VSb₂I₂ [#166] was studied in r²SCAN+rVV10 (on a learned potential's structures, which DFT didn't relax again where its forces were small, with any size correction from that potential's own relaxations), where its migration barrier for I by vacancies along the easiest path equals 1.22 eV.